* Al0.125Ga0.875N/In0.25Ga0.75N on In0.125Ga0.875N(0001): HSE06 with spin–orbit coupling ΔE_c (second layer relative to the first layer) -0.721 eV, computed bandgap of the first layer 3.25 eV, computed bandgap of the second layer 2.29 eV
* Ga₀.₈₇₅Al₀.₁₂₅As/Ga₀.₅₆₂₅Al₀.₄₃₇₅As heterostructure on a (001) GaAs substrate: HSE06 with spin–orbit coupling ΔE_c (second layer relative to the first layer) 0.295 eV, ΔE_v (first layer relative to the second layer) 0.181 eV, computed bandgap of the first layer 1.44 eV, computed bandgap of the second layer 1.92 eV
* β-Ga₁.₇₅Al₀.₂₅O₃/β-Ga₀.₅Al₁.₅O₃ heterostructure on a (2̄01) β-Al₀.₅Ga₁.₅O₃ substrate: a dielectric-dependent hybrid with spin–orbit coupling ΔE_c (second layer relative to the first layer) 1.06 eV, computed bandgap of the first layer 5.36 eV, computed bandgap of the second layer 6.79 eV
* GaP₀.₀₆₂₅As₀.₉₃₇₅/Ga₀.₈₇₅Al₀.₁₂₅As heterostructure on a (001) GaAs substrate: HSE06 with spin–orbit coupling ΔE_c (second layer relative to the first layer) 0.0361 eV, ΔE_v (first layer relative to the second layer) 0.0486 eV, computed bandgap of the first layer 1.35 eV, computed bandgap of the second layer 1.44 eV
* PbSnO3/KTaO3 on KNb0.5Sb0.5O3(001): a dielectric-dependent hybrid with spin–orbit coupling (remark: this method failed a lab check: barrier for electrons) ΔE_c (second layer relative to the first layer) -0.0250 eV
* Ge₀.₃₇₅Si₀.₆₂₅/Ge₀.₀₆₂₅Si₀.₉₃₇₅ heterostructure on a (001) Si substrate: HSE06 with spin–orbit coupling ΔE_c (second layer relative to the first layer) -0.109 eV, ΔE_v (first layer relative to the second layer) 0.326 eV, computed bandgap of the first layer 0.856 eV, computed bandgap of the second layer 1.07 eV
* Ga₀.₅In₀.₅As/AlSb₀.₈₁₂₅As₀.₁₈₇₅ heterostructure on a (001) InP substrate: HSE06 with spin–orbit coupling ΔE_c (second layer relative to the first layer) 0.818 eV, ΔE_v (first layer relative to the second layer) -0.273 eV, computed bandgap of the first layer 0.652 eV, computed bandgap of the second layer 1.20 eV
* InAs/Al₀.₅In₀.₅As heterostructure on a (001) InAs₀.₅P₀.₅ substrate: HSE06 with spin–orbit coupling ΔE_c (second layer relative to the first layer) 0.656 eV, ΔE_v (first layer relative to the second layer) 0.268 eV, computed bandgap of the first layer 0.315 eV, computed bandgap of the second layer 1.24 eV
* Ge₀.₂₈₁₂₅Si₀.₇₁₈₇₅/Ge₀.₇₁₈₇₅Si₀.₂₈₁₂₅ heterostructure on a (001) Si₀.₆₂₅Ge₀.₃₇₅ substrate: HSE06 with spin–orbit coupling ΔE_c (second layer relative to the first layer) 0.269 eV, ΔE_v (first layer relative to the second layer) -0.417 eV, computed bandgap of the first layer 0.959 eV, computed bandgap of the second layer 0.811 eV
* Cd₀.₆₂₅Zn₀.₃₇₅Se/Cd₀.₄₃₇₅Mg₀.₅₆₂₅S₀.₄₃₇₅Se₀.₅₆₂₅ heterostructure on a (001) InP substrate: HSE06 with spin–orbit coupling ΔE_c (second layer relative to the first layer) 0.453 eV, ΔE_v (first layer relative to the second layer) 0.663 eV, computed bandgap of the first layer 1.62 eV, computed bandgap of the second layer 2.73 eV
* Ge/MgSe₀.₅S₀.₅ heterostructure on a (110) GaAs substrate: HSE06 with spin–orbit coupling (remark: this method failed a lab check: barrier for electrons) ΔE_c (second layer relative to the first layer) 0.450 eV
* In0.3125Ga0.6875Sb/AlAs0.3125Sb0.6875 on In0.125Al0.875Sb(001): HSE06 with spin–orbit coupling ΔE_c (second layer relative to the first layer) 0.407 eV, ΔE_v (first layer relative to the second layer) 0.485 eV, computed bandgap of the first layer 0.299 eV, computed bandgap of the second layer 1.19 eV